DFT results

r²SCAN run on BaSr5As3 (P-1) (remark: the magnetic order is undecided) finished: largest atomic magnetic moment = 0.17 Bohr magnetons, magnetization = 0.05 T, Fermi-level spin polarization magnitude = 53 %
HSE06 run on CaCu3O4 (Pm-3n) finished: largest atomic magnetic moment = 0.68 Bohr magnetons, magnetization = 0.00 T, energy gain of the FM state over the most stable alternative spin configuration = -46 meV per magnetic atom
r²SCAN run on tetragonal Mn2V2C (P4/mmm, no. 123) finished: largest atomic magnetic moment = 2.42 Bohr magnetons, magnetization = 0.55 T, Fermi-level spin polarization magnitude = 0.00 %
r²SCAN run on Hf4CrFeAl6 (P-3m1) finished: largest atomic magnetic moment = 2.80 Bohr magnetons, magnetization = 0.05 T, Fermi-level spin polarization magnitude = 31 %, energy gain of the FM state over the most stable alternative spin configuration = -80 meV per magnetic atom
r²SCAN run on Fe3CoAl4 (P4/mmm) finished: largest atomic magnetic moment = 2.19 Bohr magnetons, magnetization = 0.00 T, Fermi-level spin polarization magnitude = 0.00 %, energy gain of the FM state over the most stable alternative spin configuration = -47 meV per magnetic atom
r²SCAN run on orthorhombic Ni2MnLa (Cmcm, no. 63) finished: largest atomic magnetic moment = 3.55 Bohr magnetons, magnetization = 0.00 T, Fermi-level spin polarization magnitude = 0.00 %, energy gain of the FM state over the most stable alternative spin configuration = -5 meV per magnetic atom
r2SCAN+U run on monoclinic WCu3O5 (Pm, no. 6) finished: largest atomic magnetic moment = 0.58 Bohr magnetons, magnetization = 0.00 T, energy gain of the FM state over the most stable alternative spin configuration = -16 meV per magnetic atom
r²SCAN run on monoclinic Mo2HfO6 (P21/c, no. 14) finished: largest atomic magnetic moment = 0.40 Bohr magnetons, magnetization = 0.00 T
r²SCAN run on orthorhombic VYSi (Pnma, no. 62) finished: largest atomic magnetic moment = 2.05 Bohr magnetons, magnetization = 0.00 T, energy gain of the FM state over the most stable alternative spin configuration = -214 meV per magnetic atom
PBEsol run on cubic Mn4Nb3ZrSb4 (P-43m, no. 215) finished: largest atomic magnetic moment = 1.46 Bohr magnetons, magnetization = 0.26 T, Fermi-level spin polarization magnitude = 90 %, energy gain of the FM state over the most stable alternative spin configuration = 79 meV per magnetic atom
r2SCAN+U run on CuZnV2O6 (Cc) (remark: the magnetic order is undecided) finished: largest atomic magnetic moment = 1.51 Bohr magnetons, magnetization = 0.10 T, energy gain of the FM state over the most stable alternative spin configuration = 0.0 meV per magnetic atom
r2SCAN+rVV10 run on tetragonal Sc2Mn2S5 (I-4, no. 82) finished: largest atomic magnetic moment = 4.23 Bohr magnetons, magnetization = 0.00 T, energy gain of the FM state over the most stable alternative spin configuration = -154 meV per magnetic atom